First-principles data

1. (110) CoCu$_{3}$ surface (space group Pmmm, no. 47), film 8.1 angstroms in thickness: BLYP WF 4.53 eV
2. orthorhombic HgO, Vac$_\text{O}^{×}$, 32-site supercell: rVV10 calculated widest DOS gap near the Fermi level E$_{F}$ 1.220 eV, calculated energy of the lowest unoccupied state relative to the highest occupied state 1.220 eV [observed: undoped HgO (Pnma): band gap = 2.21 eV (300 K)]
3. alpha-ClHfN, sheet, number of layers: 2: PBE0@PBE electron affinity (EA) 3.17 eV
4. Al$_{4}$O$_{8}$Si (space group C2/m, no. 12): GGA-PBE lattice parameter a 11.90 angstrom, unit cell dimension b 2.884 angstrom, unit-cell edge length c 9.116 angstrom
5. N$_{6}$Ti$_{5}$Zr (space group C2/m, no. 12): GGA-PBE shortest interatomic distance d$_{min}$ 2.065 angstrom
6. willemite-II N$_{4}$Si$_{3}$ (space group I$\bar{4}$3d, no. 220), Vac$_\text{N}^{×}$, 28-site supercell: rSCAN total spin moment m$_{s}$ of the cell 1 μB, largest on-site spin moment 0.110 μB
7. MgCdTe2 (space group P3m1), (11-20) surface, 6.9 Å film: WC calculated E$_{g}$ 2.42 eV
8. Pb2SnSe2Te (space group Imm2), (010) surface, 9.3 Å film: GGA-PBEsol average nearest-neighbor distance ⟨d$_{NN}$⟩ 2.937 angstrom, film thickness (nucleus to nucleus) 6.362 angstrom, shortest interatomic distance d$_{min}$ 2.863 angstrom